C1 Hf1 N3 Zr3 in Pm-3m was studied in LDA, where its bulk modulus equals 281 GPa.

HgZn3STe3 in P3m1 was studied in MACE-MPA-0 (machine-learned potential), where its bulk modulus equals 44 GPa.

LiIr2Ge2 in I4/mmm was studied in PBEsol, where its bulk modulus equals 130 GPa.

As1 Na2 P1 Rb4 in P-6m2 was studied in PBEsol, where its bulk modulus equals 15 GPa.

Au3 Zn1 in P4/mmm was studied in HSE12, where its bulk modulus equals 135 GPa.

Ac1 Ag2 La1 Se4 in P2/m was studied in PBEsol, where its bulk modulus equals 59 GPa.

Within PET-MAD-S 1.6 (machine-learned potential), Ag1 Sn1 Sr1 Zn2 in Imm2 is found to have a bulk modulus of 52 GPa.

Within PET-OMat-S (machine-learned potential), Cu3 In3 Pd2 in P-62m (remark: doubtful: it relaxed to a cell whose proportions differ from the given one's by over 8%) is found to have a bulk modulus of 97 GPa.

ZrIrZnIn in F-43m was studied in PBEsol, where its bulk modulus equals 159 GPa.

Within PET-OMAD-S+D3(BJ) (machine-learned potential), Bi3 S4 Sb1 Te2 in Cm is found to have a bulk modulus of 48 GPa.

K2 O6 Ta1 Ti1 in Fm-3m was studied in HSE06, where its bulk modulus equals 185 GPa.

Within MACE-MPA-0 (machine-learned potential), BaLaAg2Sn2 in P-3m1 is found to have a bulk modulus of 37 GPa.